First-principles data

Crystal, System, Theory, Remark, ¹⁷O NMR quadrupolar coupling parameter C_Q [MHz], Electric field gradient asymmetry parameter
amorphous InGaZnO4, "O atom (bonded to 2 In and 1 Ga; 2.53 Å from the defect) at interstitial H (charge -1; as a hydroxyl; nearest metals In at 2.6 Å, Zn at 2.6 Å, Ga at 2.7 Å, Ga at 2.8 Å and In at 3.0 Å)", r2SCAN, "such values missed their lab check; a learned potential made the glass; metals trap two of the electrons, and in HSE06 such forms are almost never as stable as charge +1; includes a lasting rearrangement of the glass", 5.39, 0.51